Simulation summary

According to rev-vdW-DF2, AlHI adsorbate on Al/Cu-terminated θ-phase CuAl2(101) has a minimum adsorbate–surface Al–Cu distance of 2.38 angstrom, a shortest bond from adsorbate Al to surface Al of 2.75 angstrom, a minimum adsorbate–surface H–Al distance of 1.80 angstrom, a d(Al–H) in the adsorbate of 1.70 angstrom and a d(Al–I) in the adsorbate of 2.51 angstrom.